{"formula": "orthorhombic IrB", "sg": "Cmcm", "xc": "DFT-PBEsol", "density of states within about 0.2 eV of the Fermi energy [states/eV per atom]": 0.197, "avg. Fermi velocity vF [10⁵ m/s]": 5.901}
{"formula": "tetragonal In4BiSb2Se", "sg": "I-42m", "case": "biaxial ε∥ = +2%, (100) plane", "xc": "BEEF-vdW", "density of states within about 0.2 eV of the Fermi energy [states/eV per atom]": 0.284, "strain energy per atom [meV/atom]": 3.238, "average in-plane stress (tensile positive) [GPa]": 0.664}